DFT results

compound & space group & case & theory & result \\
\hline
Ni$_5$Y & #191 & (30$\bar{3}$1) surface & r²SCAN & surface energy 2.12 J/m2 \\
O$_5$Pb$_2$W & #12 & - & r²SCAN+U & density 7.98 g/cm³; energy above competing phases 9 meV/atom \\
MgI$_2$·2H$_2$O & #12 & - & diffusion Monte Carlo on cohesion (with LDA's fixed nodes) & cohesive energy by diffusion Monte Carlo 3.32 eV per atom \\
C$_6$NbTi$_5$ & #12 & - & r²SCAN & shear modulus 204 GPa; Young's modulus 490 GPa \\
BPSi$_2$ & #115 & - & HSE06 & computed band gap 0.00 eV \\
CNTi$_4$ & #14 & - & r²SCAN & volume 12.7 Å³/atom \\
Sc3Au5 & P4/mmm & - & r²SCAN & volume 18.6 Å³/atom \\
AgAsCaO$_4$ & #63 & - & r²SCAN & shear modulus 38 GPa; Young's modulus 101 GPa \\